First-principles data

Formula & Space group & Functional & Remark & Result \\
\hline
AuSe6Cl2 & P-1 & HSE06 hybrid DFT & - & largest sphere-integrated Au moment magnitude 0.36 μ_B; largest sphere-integrated Cl moment magnitude 0.11 μ_B \\
Li$_2$MnCrF$_6$ & #1 & HSE06 hybrid DFT & - & largest sphere-integrated Mn moment magnitude 4.25 μ_B; largest sphere-integrated Cr moment magnitude 3.12 μ_B \\
Cs$_5$CaNi$_4$F$_{15}$ & #194 & HSE06 hybrid DFT & - & largest sphere-integrated Ni moment magnitude 1.76 μ_B \\
Cr$_2$O$_2$BrF & #25 & HSE06 hybrid DFT & - & largest sphere-integrated Cr moment magnitude 2.50 μ_B \\
Fe$_2$CrO$_4$ & #76 & HSE06 hybrid DFT & - & largest sphere-integrated Fe moment magnitude 3.79 μ_B; largest sphere-integrated Cr moment magnitude 2.40 μ_B \\
La4Co3MnO12 & P-1 & HSE06 hybrid DFT & In HSE06's run a moment on Co fell from 1.60 to 0.13 μB. In many like cases that we examined, a state that kept its moment lay lower in HSE06, so this gap may be a higher state's, and far off & largest sphere-integrated Co moment magnitude 3.07 μ_B; largest sphere-integrated Mn moment magnitude 2.74 μ_B; largest sphere-integrated O moment magnitude 0.14 μ_B \\
K$_2$Mn$_3$F$_8$ & #12 & HSE06 hybrid DFT & - & largest sphere-integrated Mn moment magnitude 4.26 μ_B \\
NaSn2MoF8 & P-1 & HSE06 hybrid DFT & - & largest sphere-integrated Mo moment magnitude 1.75 μ_B \\
C$_{10}$H$_{17}$Cl$_3$CuN$_4$O & #2 & HSE06 hybrid DFT & - & largest sphere-integrated Cu moment magnitude 0.67 μ_B \\
huntite-type CeSc$_3$(BO$_3$)$_4$ & - & HSE06 hybrid DFT & - & largest sphere-integrated Ce moment magnitude 0.95 μ_B \\
LaCo3Cr4O12 & Im-3 & HSE06 hybrid DFT & - & largest sphere-integrated Cr moment magnitude 2.39 μ_B; largest sphere-integrated Co moment magnitude 1.82 μ_B \\